crystal  symmetry  case  functional  remark  result
N_O in amorphous In-Ga-Zn-O (In:Ga:Zn = 3:1:1)  -  site: O, original bonds: O–In 2.03 Å, O–In 2.06 Å, O–In 2.09 Å  r2SCAN  a learned potential made the glass; not checked against measurements, and a related check on crystals missed; a single hole may be bound too weakly; one site in one model  (+/0) CTL below the CBM 0.12 eV; (0/-) CTL below the CBM -0.05 eV; (+/0) CTL above the VBM 0.94 eV; (0/-) CTL above the VBM 1.12 eV
one added water molecule (whole or as two hydroxyls) in amorphous In-Ga oxide (In:Ga = 1:2)  -  at a site beside a void where it rests at charge 0 as two hydroxyls, with O bonded to Ga at 1.92 Å, Ga at 2.12 Å, In at 2.48 Å, and O bonded to Ga at 1.98 Å, Ga at 1.98 Å  r2SCAN  a learned potential made the glass; not checked against measurements, and a related check on crystals missed; one site in one model  ΔE(molecule → 2 OH) -1.14 eV
Ir(111) with 1.0 F per nm² on its terrace  -  etch step *IrF4 + *F → IrF5(g) (the Ir is an adatom, and takes F from the terrace), 1.02 nm² cell  rev-vdW-DF2//r2SCAN+rVV10  not checked against measurements; other bonds change too  energy change of the surface reaction up to the adsorbed products, without desorption 0.34 eV
amorphous InGaZnO4 (a-InGaZnO4)  -  Zn atom (bonded to 5 O at 1.94 to 2.33 Å), pristine structure from quench run 5  LAK on r2SCAN geometries  such values missed their lab check; a learned potential made the glass  ⁶⁷Zn NQCC (C_Q) -32.1 MHz
one Mn atom on free-standing monolayer 1H-WS2 with one S vacancy in the upper face  -  -  rev-vdW-DF2 on r2SCAN+rVV10 geometries  not checked against measurements; assumes that the spin changes freely  penetration barrier from above, relative to the landing site 4.62 eV; out-of-plane diffusion barrier across the sheet from the bottom side, from the landing site 2.24 eV
interstitial O in amorphous Ga2O3  -  at a site where it rests at charge 0 as a peroxide ion, with O bonded to Ga at 1.86 Å, Ga at 2.16 Å, and O bonded to Ga at 1.90 Å, Ga at 2.16 Å, Fermi level at the conduction band minimum, against ½O2  DD-PBE0  a learned potential made the glass; not checked against measurements, and a related check on crystals missed; one site in one model  E_form, charge state 0 0.77 eV; E_form, charge state -2 -2.84 eV
RhAl  Pm-3m  isolated [110] wire in vacuum, 0.57 nm in diameter,, modeled as a periodic Al4Rh4 cell of 8 atoms  r2SCAN  -  mean change in bond length after relaxation, relative to the as-cut structure -3.1 %; greatest width of the nanowire between atomic centres 4.5 Å
unsupported 4-cation-layer slab model of the rutile (P42/mnm) TiO2 (101) surface  -  clean surface  r2SCAN+rVV10  the same calculation in HSE06 missed its lab check; the k-mesh can miss a band edge  bulk-referenced ionization potential (average of the two surfaces) 6.89 eV